Computed values

| Crystal | Case | Functional | Remark | Result |
|---|---|---|---|---|
| IrCp(CO)2 adsorbed on Ir(211) | - | detailed balance with unit sticking on optB88-vdW//rev-vdW-DF2 | the same calculation in rev-vdW-DF2 missed its lab check on binding energies; a pose with a barely broken bond is lower; some starts fell apart, so it may be short-lived | log10 of the thermal desorption rate constant k_des in s⁻¹ at 200 °C -31.1; log10 of the thermal desorption rate constant k_des in s⁻¹ at 300 °C -22.4; log10 of the thermal desorption rate constant k_des in s⁻¹ at 400 °C -16.3 |
| otherwise H-covered Si(001)-2×1 | band of the rock of GeH3 bonded to Ge (4 modes per cell) at the reacting site after the step Ge2H6(g) → GeH3* + GeH3* (at the two atoms of one dimer (bare Ge and bare Ge)), 2.4 nm² cell | rev-vdW-DF2 | the product may have lower forms | intensity-weighted mean harmonic frequency 439 cm^-1 |